- β-Si3N4(0001) with 6.0 OH and 6.0 NH per nm², Al atom (bonded to 3 Cl, and to O of the surface) of intact adsorbed AlCl3, coverage 0.67 per nm²: r2SCAN+rVV10 (remark: the surface is metastable, as it has a lower form; a bond of the surface opens) smallest bond length d(Al–Cl) 2.11 Å, Al-Cl bond length (max) 2.18 Å, bond length between adsorbate Al and surface O 1.75 Å, height relative to the topmost heavy atom of the surface before adsorption 1.7 Å
- m-zirconia, Nb–Y defect pair (Nb_{Zr}–Y_{Zr}), charge -1, spin 1/2, about C1 symmetry, nucleus: Zr with 7 O at 2.05 to 2.28 Å, 3.42 Å from the atom with the most spin: HSE06 hybrid DFT (remark: hardly checked against measurements for such a metal; the isotropic part is numerically unsure by about 3 MHz; the isotropic part lacks core polarization) smallest-magnitude principal value of the ⁹¹Zr hyperfine tensor -9.92 MHz, ⁹¹Zr principal hyperfine coupling constant of intermediate magnitude -10.9 MHz, largest-magnitude principal value of the ⁹¹Zr hyperfine tensor -12.0 MHz
- a-In-Ga-O (cation ratio In:Ga = 1:1), O atom (bonded to 1 In and 2 Ga; 3.74 Å from the defect) at an O vacancy (charge 0; the missing O was bonded to 1 In and 2 Ga; nearest metals Ga at 1.4 Å, In at 1.9 Å, Ga at 2.2 Å, In at 3.6 Å and Ga at 3.7 Å): r2SCAN meta-GGA (remark: such values missed their lab check; a learned potential made the glass) ¹⁷O quadrupolar coupling constant C_Q 5.29 MHz, asymmetry parameter of the nuclear quadrupole interaction 0.07
- a-Ga-Zn-O (cation ratio Ga:Zn = 1:1), O atom (bonded to 4 Zn; 3.20 Å from the defect) at an O vacancy with one H 4.0 Å away (charge -1; as H on metal; the missing O was bonded to 2 Ga and 2 Zn; the metals nearest to the vacant site are Ga at 1.3 Å, Zn at 1.8 Å, Zn at 2.1 Å, Zn at 3.2 Å and Zn at 3.4 Å): r2SCAN meta-GGA (remark: such values missed their lab check; a learned potential made the glass; metals trap two of the electrons) ¹⁷O quadrupolar coupling constant C_Q 0.92 MHz, asymmetry parameter of the nuclear quadrupole interaction 0.80
- NiAl (Pm-3m), Si-O pair (Si on Al's site and O off-centre on a vacant Ni site), CsCl type structure, 108-site supercell: RPBE on rescaled r2SCAN geometries (remark: not checked against measurements; may include binding to the vacancy beside O) maximum binding energy among the configurations examined (attraction positive) 0.057 eV
- amorphous In-Zn oxide (In:Zn = 1:2), O atom (bonded to 2 In and 2 Zn; 2.92 Å from the defect) at an O vacancy (charge 0; the missing O was bonded to 3 Zn; nearest metals Zn at 1.5 Å, Zn at 1.7 Å, Zn at 1.7 Å, Zn at 2.9 Å and Zn at 3.2 Å): HSE06 on r2SCAN geometries (remark: such values missed their lab check; a learned potential made the glass) ¹⁷O quadrupolar coupling constant C_Q 4.69 MHz
- hydroxylated α-phase Al2O3(0001) at 15.3 bridging OH per nm², reaction O-H* + (O)2SiH2* → (O)3SiH* + H2 (later ligand exchange; following O-H* + SiH2Cl2 → O-SiH2Cl* + HCl and then O-H* + O-SiH2Cl* → (O)2SiH2* + HCl; the grafted Si is bonded to two O of the surface), calculated in a cell of 1.37 square nanometers: HSE06-D3(BJ)//r2SCAN+rVV10 (remark: not checked against measurements) ΔE_rxn (to separated products) -0.18 eV, ΔE_rxn to the adsorbed products, prior to product desorption -0.27 eV, desorption energy of the gas-phase product 0.10 eV
- MgO (magnesium oxide) (No. 225), Ga–N defect pair (Ga_{Mg}–N_{O}), ground-state structure at each charge state q: DD-r2SCAN (remark: not checked against measurements) minimum principal component of the elastic dipole tensor for q = 0 (positive = expansive) 0.7 eV, intermediate eigenvalue of the elastic dipole tensor in charge state 0 (positive for lattice expansion) 2.6 eV, highest principal component of the elastic dipole tensor, P_max (charge state 0, positive for expansion of the host) 2.6 eV
- TiSi (titanium monosilicide) (No. 62), V solute, chemical potentials bounded by the elemental phases or spontaneous vacancy formation, competing compounds not considered: optB86b-vdW on r2SCAN geometries (remark: the same calculation in r2SCAN missed its lab check) activation energy for Ti-vacancy-mediated diffusion at equilibrium under Ti-rich conditions, referenced to the most stable site 6.47 eV, equilibrium activation energy Q for diffusion via Ti vacancies in the Si-rich limit, measured from its lowest-energy site 4.92 eV
- bare tetragonal SrTiO3(001), TiO2-ended, ordered monolayer of the sulfonic acid C8H18O3S (R-SO3H → RSO3* + H*, R = octyl, H* on a surface anion), areal density 3.3 nm⁻², 1-molecule supercell: optB88-vdW on rev-vdW-DF2 geometries (remark: this kind of calculation missed its lab check; such changes were mostly too negative) change in work function after coating, taken as the vacuum-level step with band bending neglected -1.15 eV
- SiO2(101) (α-cristobalite, 4.9 single silanols/nm²), band of the O-H stretch of OH bonded to Si (one mode per cell) at the reacting site after the step O-HfI3* + H2O → O-HfI2(OH)* + HI (earlier: HfI4 binds at O-H and loses I as HI), cell covering 1.6 square nanometres: rev-vdW-DF2 (remark: such values missed their lab check in r2SCAN+rVV10; the product may have lower forms) band position (harmonic approximation) 3665 cm^-1
- amorphous In-Ga oxide (In:Ga = 1:2), Ga atom (neighbours O at 1.83, 1.84 and 1.86 Å; nearest metal Ga at 3.11 Å; 2.56 Å from the defect) with the most spin in its sphere at an O vacancy holding one H (charge 0; as H on metal; the missing O was bonded to 3 Ga; nearest metals Ga at 1.6 Å, Ga at 2.2 Å, Ga at 2.6 Å, Ga at 2.8 Å and Ga at 3.1 Å): r2SCAN meta-GGA (remark: a learned potential made the glass; this form is never the stable one in HSE06) site-projected s spin magnetisation (PAW sphere) 0.073 electrons, on-site p spin magnetisation within the PAW radius 0.085 electrons, on-site d spin population (PAW sphere) 0.009 electrons
- gaseous CF3OCHF2, name: difluoromethyl trifluoromethyl ether: G0W0@ωB97X-D3(BJ)//ωB97X-D3(BJ) vertical ionization energy from occupied level 7 (counted from the HOMO, degenerate levels as one) 18.4 eV
- AlH(CH3) adsorbed on Al-terminated RuAl(100) precovered with 1.9 dmbd per nm², 1.61 nm² cell, dmbd: 2,3-dimethylbutadiene: RPBE//rev-vdW-DF2 (remark: the same calculation in rev-vdW-DF2 missed its lab check on clean surfaces; the program warned about an electronic state; the clean surface's cell may differ in width) ΔΔE_ads vs. clean surface (positive = weaker binding) 0.00 eV
- N-vacancy–2H complex near the interface of an Al2O3 overlayer on Al0.25Ga0.75N(0001), 1.5 Å from the Al2O3/Ga-face Al0.25Ga0.75N(0001) interface (interface 1), on the Al0.25Ga0.75N side: HSE06 hybrid DFT (remark: one site in one model; the defect moves or rebonds away from this site; includes a wider rearrangement of the stack; a lower state of another sort isn't counted; an unsure charge correction; its depth differs with its charge; not checked against measurements) reaction energy ΔE of passivation by atom exchange with H2 molecules, for a Fermi level in the middle of the Al0.25Ga0.75N band gap (ΔE < 0 if exothermic) 0.64 eV
- HBr adsorbed on bare GaP(110), coverage 0.80 per nm², reacted: split into Br (on Ga) and H (on P), 1 Br-H bond opened: HSE06-D3//r2SCAN+rVV10 (remark: the same calculation in r2SCAN+rVV10 missed its lab check; other products may be lower) reactive adsorption energy E_ads vs. gas-phase adsorbate (more negative = stronger binding) -1.83 eV
- amorphous Ga-Zn oxide (Ga:Zn = 5:1), O atom (bonded to 3 Ga; 3.68 Å from the defect) at an O vacancy (charge +2; the missing O was bonded to 3 Ga; nearest metals Ga at 2.1 Å, Ga at 2.6 Å, Ga at 2.7 Å, Ga at 2.9 Å and Ga at 3.8 Å): r2SCAN meta-GGA (remark: not checked against measurements; a learned potential made the glass; includes a lasting rearrangement of the glass; without the cell's charged background, about 0.2 eV higher per unit of positive charge; with the core hole its sign may differ) initial-state O 1s core-level binding energy shift relative to the O average in the defect-free film -0.15 eV, initial-state oxygen 1s core-electron binding energy minus that of the same atom without the defect 0.33 eV
- the aqueous oxidation of the Si-Si bond of SiH(SiH3)F-SiH3 (a cluster model of silicon) by H2O2 with HCl, 3 further explicit waters, etchant at 1 mol/L, its parts already together, multistep oxidation: LC-ωPBE-D3(BJ)/SMD//B3LYP-D4 (remark: this method missed its lab check) free energy of the pre-reaction complex with respect to the isolated reactants at 25 °C 7.3 kJ/mol, Gibbs free energy of the intermediate (adduct) relative to the separated reactants at 25 °C 65.7 kJ/mol, Gibbs energy of the second transition state relative to the separated reactants (2 Si-O bonds form, Si-Si breaks, O-O breaks and H transfer, 25 °C) 114.3 kJ/mol, Gibbs energy ΔG of the post-reactive complex relative to the reactants at infinite separation (25 °C) -502.9 kJ/mol
- zinc blende ZnSe, Cu substitutional on Zn, N↑ − N↓ equivalent to 1 μB at q = 0 and 0 μB at q = -1: HISS (remark: such values missed their lab check) relaxation energy in charge state 0, from the equilibrium geometry of charge state -1 0.22 eV, Huang–Rhys factor on the q = 0 potential energy surface, starting from the q = -1 structure 12, effective mode energy in charge state 0, one-dimensional 0/-1 configuration coordinate 15 meV, relaxation energy in charge state -1, from the equilibrium geometry of charge state 0 0.23 eV, Huang–Rhys factor on the q = -1 potential energy surface, starting from the q = 0 structure 12, effective mode energy in charge state -1, one-dimensional 0/-1 configuration coordinate 16 meV
- silicon monovacancy near the interface of SiO2 with the (111) face of silicon, site with 4 bonded Si neighbours, 1.9 Å into Si from interface 1: HSE06 hybrid DFT (remark: one site in one model; one charge is only metastable; this method missed its lab check) thermodynamic charge-state transition energy (+2/+1) from the top of the silicon valence band -0.12 eV, E_CBM(Si) − ε(+2/+1) 1.25 eV, +2/+1 CTL referenced to the VBM of amorphous SiO2 3.38 eV, (+2/+1) charge transition level below the CBM of amorphous SiO2 4.09 eV
- the reaction Mo(C6H6)2* → Mo(C6H6)* + C6H6* on Si-terminated hexagonal MoSi2(10-11): harmonic transition-state theory on rev-vdW-DF2 (remark: this method missed its lab check on barriers; DFT didn't follow the whole path) log10(kf/s⁻¹) at 200 °C 2.2, log10(kf/s⁻¹) at 300 °C 4.1, log10(kf/s⁻¹) at 400 °C 5.4, log10 of the reverse reaction rate per site in s⁻¹ at unit coverages and 300 °C -15.7, common logarithm of the reaction probability per molecule striking the surface from the gas at 300 °C -2.5
- the gas-phase dissociative ionization e⁻ + Co(CO)2(NO)(py) → Co(CO)2(NO) + pyridine⁺ + 2 e⁻, py: pyridine: PBE0-D3(BJ)//ωB97X-D3(BJ) (remark: not checked against measurements) Eth (thermochemical, 0 K) 10.06 eV
- homogeneous gas reaction in which SiH(CH3)3 and GeH4 swap ligands to yield SiH2(CH3)2 and GeH3CH3: r2SCAN-D4//ωB97X-D3(BJ) (remark: not checked against measurements) H(products) − H(reactants) at 298 K 19.0 kJ/mol
- transition state of the gas-phase ligand metathesis of SnCl2 with BBr3 yielding SnBrCl and BBr2Cl, spin multiplicity 1, reaction step 2/2: ωB97X-D3(BJ) boron–chlorine distance for the bond that the reaction forms 1.80 Å, MBO(B–Cl) for the bond formed during the reaction 1.13